DFT results

| Compound | System | Functional | Remark | E_ads = E(surface + reactant) − E(surface) − E(reactant) [eV] | Energy of the product state with respect to the non-interacting reactants [eV] | ΔE_rxn (separated reactants → product, best site found) [eV] |
|---|---|---|---|---|---|---|
| low-cristobalite SiO₂(101) with 4.9 NH₂ per square nanometre | etch step (*O)2SiF2 + HF(g) → (*O)SiF3 + *OH (HF breaking the Si-O back bond; once the site has reacted with 1 HF), in-plane cell area of 1.63 nm² | RPBE//r2SCAN+rVV10 | not checked against measurements; the surface is metastable, as it has a lower form | -0.30 | 0.51 | -0.27 |